An O atom (neighbours Zn at 1.99 Å (which has 4 O), In at 2.17 Å (5 O), In at 2.28 Å (6 O), In at 2.38 Å (6 O); 2.6 Å from the defect) at an O vacancy (charge +2; the missing O was bonded to 3 In; nearest metals In at 2.4 Å, In at 2.6 Å, In at 2.9 Å, In at 2.9 Å and Zn at 3.2 Å) in amorphous In-Ga-Zn-O (In:Ga:Zn = 10:1:1) was studied in r2SCAN with a full core hole (remark: such values missed their lab check; a learned potential made the glass), where its E_onset(with defect) − E_onset(without defect) for the same atom's O K-edge absorption equals -0.13 eV and its O K-edge XANES centroid shift (same atom, with defect minus without) equals -0.45 eV. Within r2SCAN with a full core hole, an O atom (neighbours Ga at 1.85 Å (which has 4 O), In at 2.06 Å (4 O), In at 2.14 Å (5 O); 2.52 Å from the defect) at an O vacancy (charge 0; the missing O was bonded to 4 In; nearest metals In at 1.8 Å, In at 2.2 Å, In at 2.3 Å, In at 2.5 Å and In at 3.7 Å) in amorphous In-Ga-Zn-O (In:Ga:Zn = 5:1:3) (remark: such values missed their lab check; a learned potential made the glass) is found to have an E_onset(with defect) − E_onset(without defect) for the same atom's O K-edge absorption of -0.31 eV and an O K-edge XANES centroid shift (same atom, with defect minus without) of -0.28 eV. Within r2SCAN with a full core hole, an O atom (neighbours Ga at 1.91 Å (which has 5 O), Zn at 2.08 Å (4 O), Zn at 2.09 Å (4 O), In at 2.21 Å (6 O); 2.25 Å from the defect) at an O vacancy (charge +2; the missing O was bonded to 1 In, 1 Ga and 2 Zn; nearest metals Zn at 1.7 Å, In at 2.3 Å, Ga at 2.5 Å, Zn at 3.1 Å and Zn at 3.3 Å) in amorphous In-Ga-Zn-O (In:Ga:Zn = 1:1:2) (remark: such values missed their lab check; a learned potential made the glass; includes a lasting rearrangement of the glass) is found to have an E_onset(with defect) − E_onset(without defect) for the same atom's O K-edge absorption of 0.04 eV and an O K-edge XANES centroid shift (same atom, with defect minus without) of -0.15 eV. Within r2SCAN with a full core hole, an O atom (of a hydroxyl; neighbours In at 2.15 Å (which has 6 O), In at 2.19 Å (6 O), In at 2.37 Å (5 O); H at 0.971 Å; 0.97 Å from the defect) at interstitial H (charge +1; as a hydroxyl; nearest metals In at 2.6 Å, In at 2.6 Å, In at 2.7 Å, In at 2.8 Å and Zn at 3.5 Å) in amorphous In-Ga-Zn-O (In:Ga:Zn = 5:1:6) (remark: such values missed their lab check; a learned potential made the glass; includes a lasting rearrangement of the glass) is found to have an E_onset(with defect) − E_onset(without defect) for the same atom's O K-edge absorption of 2.12 eV and an O K-edge XANES centroid shift (same atom, with defect minus without) of 1.23 eV. Within r2SCAN with half a core hole, an O atom (of a hydroxyl; neighbours Ga at 1.89 Å (which has 4 O), Zn at 2.04 Å (5 O); H at 1.005 Å; 1.0 Å from the defect) at interstitial H (charge +1; as a hydroxyl; nearest metals Zn at 2.3 Å, Ga at 2.4 Å, Zn at 2.9 Å, Zn at 3.0 Å and In at 3.0 Å) in amorphous In-Ga-Zn-O (In:Ga:Zn = 2:1:1) (remark: such values missed their lab check; a learned potential made the glass; the structure isn't a minimum in HSE06) is found to have an E_onset(with defect) − E_onset(without defect) for the same atom's O K-edge absorption of 1.53 eV and an O K-edge XANES centroid shift (same atom, with defect minus without) of 1.58 eV. A hydroxyl's O at interstitial H (charge +1) in a-InZnO (In:Zn = 1:1) was studied in LAK with a full core hole on r2SCAN geometries (remark: such values missed their lab check; a learned potential made the glass; some sites aren't minima in HSE06; most sites include a lasting rearrangement of the glass), where its shift of the O K-edge absorption threshold with respect to the same atom in the absence of the defect, maximum across 15 sites equals 2.22 eV, its O K-edge onset shift std. dev. (1σ, 15 sites) equals 0.33 eV, its site-averaged O K-edge onset shift ΔE_onset for O bonded to 2 In and 1 Zn (5 sites, relative to the same atom in the defect-free cell) equals 1.85 eV, its shift of the onset of the O K-edge absorption (relative to the same atom without the defect, mean over the 4 sites where it's bonded to 3 In) equals 1.82 eV, its site-averaged O K-edge onset shift ΔE_onset for O bonded to 1 In and 2 Zn (3 sites, relative to the same atom in the defect-free cell) equals 1.92 eV and its shift of the onset of the O K-edge absorption (relative to the same atom without the defect, mean over the 3 sites where it's bonded to 3 Zn) equals 1.78 eV. Within r2SCAN with half a core hole, an O atom (neighbours Ga at 1.88 Å (which has 4 O), Ga at 1.90 Å (4 O), Ga at 1.99 Å (5 O); 3.3 Å from the defect) at an O vacancy (charge +2; the missing O was bonded to 1 In, 1 Ga and 1 Zn; nearest metals Zn at 2.4 Å, In at 2.5 Å, Ga at 2.8 Å, Zn at 3.1 Å and Zn at 3.3 Å) in amorphous In-Ga-Zn-O (In:Ga:Zn = 1:3:2) (remark: such values missed their lab check; a learned potential made the glass) is found to have an E_onset(with defect) − E_onset(without defect) for the same atom's O K-edge absorption of 0.74 eV and an O K-edge XANES centroid shift (same atom, with defect minus without) of 0.47 eV. Within r2SCAN with a full core hole, an O atom (neighbours Zn at 1.90 Å (which has 4 O), Zn at 1.91 Å (4 O), In at 2.00 Å (4 O); 3.73 Å from the defect) at an O vacancy (charge +2; the missing O was bonded to 1 Ga and 2 Zn; nearest metals Ga at 1.8 Å, Zn at 2.6 Å, Zn at 3.0 Å, Zn at 3.3 Å and Zn at 3.5 Å) in amorphous In-Ga-Zn oxide (In:Ga:Zn = 1:3:6) (remark: such values missed their lab check; a learned potential made the glass; includes a lasting rearrangement of the glass) is found to have an E_onset(with defect) − E_onset(without defect) for the same atom's O K-edge absorption of -0.93 eV and an O K-edge XANES centroid shift (same atom, with defect minus without) of 0.30 eV. Within r2SCAN with a full core hole, an O atom (of a hydroxyl; neighbours Zn at 2.05 Å (which has 4 O), Ga at 2.06 Å (5 O), In at 2.59 Å (6 O); H at 0.976 Å; 0.98 Å from the defect) at interstitial H (charge +1; as a hydroxyl; nearest metals Ga at 2.4 Å, Zn at 2.5 Å, Zn at 2.6 Å, In at 2.9 Å and Zn at 2.9 Å) in a-InGaZnO₄ model prepared by cooling at 270 K/ps (remark: such values missed their lab check; a learned potential made the glass; includes a lasting rearrangement of the glass) is found to have an E_onset(with defect) − E_onset(without defect) for the same atom's O K-edge absorption of 1.56 eV and an O K-edge XANES centroid shift (same atom, with defect minus without) of 0.93 eV. Within r2SCAN with a full core hole, an O atom (of a hydroxyl; neighbours In at 2.21 Å (which has 6 O), In at 2.25 Å (5 O); H at 0.977 Å; 0.98 Å from the defect) at interstitial H (charge +1; as a hydroxyl; nearest metals Ga at 2.4 Å, In at 2.6 Å, In at 2.7 Å, In at 2.9 Å and In at 3.0 Å) in amorphous In-Ga-Zn oxide (In:Ga:Zn = 1:2:1) (remark: such values missed their lab check; a learned potential made the glass) is found to have an E_onset(with defect) − E_onset(without defect) for the same atom's O K-edge absorption of 1.29 eV and an O K-edge XANES centroid shift (same atom, with defect minus without) of 0.98 eV. An O atom (neighbours Ga at 1.86 Å (which has 4 O), Ga at 2.06 Å (4 O), In at 2.18 Å (6 O), In at 2.33 Å (6 O); 2.35 Å from the defect) at an O vacancy (charge 0; the missing O was bonded to 1 In and 2 Ga; nearest metals Ga at 1.6 Å, In at 1.7 Å, Ga at 2.4 Å, Zn at 2.6 Å and In at 3.4 Å) in amorphous In-Ga-Zn-O (In:Ga:Zn = 3:1:1) was studied in LAK with a full core hole on r2SCAN geometries (remark: such values missed their lab check; a learned potential made the glass), where its E_onset(with defect) − E_onset(without defect) for the same atom's O K-edge absorption equals -0.07 eV and its O K-edge XANES centroid shift (same atom, with defect minus without) equals -0.28 eV. Within r2SCAN with half a core hole, an O atom (of a hydroxyl; neighbours Zn at 2.02 Å (which has 4 O), In at 2.25 Å (5 O), In at 2.40 Å (5 O); H at 0.992 Å; 0.99 Å from the defect) at interstitial H (charge +1; as a hydroxyl; nearest metals Zn at 2.5 Å, In at 2.6 Å, Ga at 2.6 Å, In at 2.7 Å and In at 3.0 Å) in amorphous In-Ga-Zn-O (In:Ga:Zn = 4:1:1) (remark: such values missed their lab check; a learned potential made the glass) is found to have an E_onset(with defect) − E_onset(without defect) for the same atom's O K-edge absorption of 2.17 eV and an O K-edge XANES centroid shift (same atom, with defect minus without) of 1.69 eV. An O atom (neighbours Zn at 1.95 Å (which has 4 O), In at 2.11 Å (5 O), In at 2.18 Å (5 O), Zn at 2.21 Å (5 O); 2.82 Å from the defect) at an O vacancy (charge +2; the missing O was bonded to 1 In and 3 Zn; nearest metals Zn at 2.4 Å, Zn at 2.4 Å, Zn at 2.4 Å, In at 2.6 Å and Zn at 3.1 Å) in amorphous In-Ga-Zn-O (In:Ga:Zn = 1:1:4) was studied in r2SCAN with a full core hole (remark: such values missed their lab check; a learned potential made the glass; includes a lasting rearrangement of the glass), where its E_onset(with defect) − E_onset(without defect) for the same atom's O K-edge absorption equals -0.53 eV and its O K-edge XANES centroid shift (same atom, with defect minus without) equals 0.03 eV. Within r2SCAN with a full core hole, an O atom (neighbours Zn at 1.98 Å (which has 4 O), Zn at 1.99 Å (4 O), Zn at 2.06 Å (3 O), In at 2.10 Å (5 O); 2.74 Å from the defect) at an O vacancy (charge 0; the missing O was bonded to 2 In and 2 Zn; nearest metals Zn at 1.6 Å, Zn at 1.8 Å, In at 1.9 Å, In at 2.8 Å and Zn at 2.9 Å) in a-InZnO (In:Zn = 1:3) (remark: such values missed their lab check; a learned potential made the glass) is found to have an E_onset(with defect) − E_onset(without defect) for the same atom's O K-edge absorption of -0.23 eV and an O K-edge XANES centroid shift (same atom, with defect minus without) of -0.06 eV. Within r2SCAN with half a core hole, an O atom (neighbours Ga at 1.94 Å (which has 5 O), Zn at 1.96 Å (4 O), In at 2.21 Å (6 O), In at 2.25 Å (5 O); 2.45 Å from the defect) at an O vacancy (charge 0; the missing O was bonded to 3 In and 1 Zn; nearest metals In at 1.9 Å, In at 2.2 Å, Zn at 2.3 Å, In at 2.3 Å and Zn at 3.2 Å) in amorphous In-Ga-Zn-O (In:Ga:Zn = 4:2:3) (remark: such values missed their lab check; a learned potential made the glass; it may ionize in a larger cell) is found to have an E_onset(with defect) − E_onset(without defect) for the same atom's O K-edge absorption of -0.28 eV and an O K-edge XANES centroid shift (same atom, with defect minus without) of -0.16 eV. Within r2SCAN with a full core hole, a hydroxyl's O at interstitial H (charge +1) in amorphous In-Ga-Zn-O (In:Ga:Zn = 2:1:2) (remark: such values missed their lab check; a learned potential made the glass; some sites aren't minima in HSE06; some sites include a lasting rearrangement of the glass) is found to have an average defect-induced shift in the oxygen K-edge absorption onset over 14 sites, each referenced to the same atom without the defect of 1.72 eV, a defect-induced shift of the O K-edge XAS onset for the same atom (lowest of 14 sites) of 1.19 eV, a shift of the O K-edge absorption threshold with respect to the same atom in the absence of the defect, maximum across 14 sites of 2.42 eV, an O K-edge onset shift std. dev. (1σ, 14 sites) of 0.42 eV, a site-averaged O K-edge onset shift ΔE_onset for O bonded to 2 In and 1 Zn (3 sites, relative to the same atom in the defect-free cell) of 1.82 eV and a site-averaged O K-edge onset shift ΔE_onset for O bonded to 1 In and 1 Zn (3 sites, relative to the same atom in the defect-free cell) of 1.41 eV.